First-principles data

A Li-on-Au substitution (Li_Au) in AuInSn (P63mc) (1 in every 8 substituted) was studied in r²SCAN, where its N(E) within ~0.4 eV of EF equals 0.381 states/eV per atom. Within r2SCAN+D3(BJ), CMgTi2 (R-3m) is found to have a N(E) within ~0.4 eV of EF of 0.524 states/eV per atom. Co3Nb2Sn (P63/mmc) was studied in HSE06, where its N(E) within ~0.4 eV of EF equals 0.804 states/eV per atom. Within PBEsol, the (1 0 0) face of In5Pt (P21/m) (12.5 Å thin film) is found to have a N(E) within ~0.4 eV of EF of 0.432 states/eV per atom. CuGaO6Sn2 (R3) was studied in LAK, where its N(E) within ~0.4 eV of EF equals 0.582 states/eV per atom. Within r2SCAN+SOC, a Sn-on-Ga substitution (Sn_Ga) (6-fold site) in Ga3LaNi (I4mm) (1 in every 15 substituted) is found to have a N(E) within ~0.4 eV of EF of 0.437 states/eV per atom. Within r²SCAN, an Al-on-Sn substitution (Al_Sn) (next to 1 Ge and 3 Sn) in Ge7Sn5 (P3) (1 in every 15 substituted) is found to have a N(E) within ~0.4 eV of EF of 0.123 states/eV per atom. A Pt-on-Pd substitution (Pt_Pd) (8-fold site) in Al4MgPd3Y2 (P-4m2) (1 in every 12 substituted) was studied in r²SCAN, where its N(E) within ~0.4 eV of EF equals 0.547 states/eV per atom.